Computed values

TlCdFBr2 (P21/m), +1% biaxial strain in the (001) plane, other dimensions held by r²SCAN+rVV10 => ⟨d$_{NN}$⟩ 2.514 angstrom, shortest center-to-vertex distance in the Br coordination polyhedron 2.727 angstrom, longest Br bond length in the first coordination shell 2.845 angstrom
γ′-Fe4N (Pm-3m) by PBEsol => computed E$_g$ 0.0 eV
LaLuIr4B4N2 (Cmmm) by PBEsol => DOS within ~0.4 eV of E$_F$ 0.193 states/eV per atom, Voigt–Reuss–Hill shear modulus 97.81 GPa, Young's modulus (Voigt–Reuss–Hill average) 259.7 GPa, largest normal-mode wavenumber at the simulation cell's Brillouin-zone center 1179 cm⁻¹, Poisson's ratio from the Hill-averaged bulk and shear moduli 0.328, longitudinal wave velocity of the polycrystalline aggregate 5.413 km s⁻¹
MgCrO$_4$ (P2$_1$/c) by GAM => enthalpy of formation -1.7 eV per atom; vs observed: MgCrO4 (phase not stated): formation enthalpy -318.3 kcal/mol
In$_2$AlNSb$_2$ (P3m1), under an applied pressure of 4 GPa by PBEsol => computed E$_g$ 0.0 eV
Na$_2$GeCl$_4$ (Cmmm) by revTPSS => enthalpy of formation -1.4 eV per atom
Ti$_4$NbVSi$_4$ (P4/m) by WC => enthalpy of formation -0.8 eV per atom
AgP$_2$ (P2$_1$/c) by HSE06 => computed E$_g$ 1.3 eV